DFT results

Within r²SCAN on HSE06 geometries, Zr_Al-Ca_Al in wurtzite AlN (charge -1, spin 1/2, about Cs symmetry, nucleus: Al with 4 N at 1.89 to 1.90 Å, 5.29 Å from the atom with the most spin) is found to have an e²qQ/h of ²⁷Al of 2.04 MHz and an atomic spin population (Voronoi partitioning) of 0.003 electrons.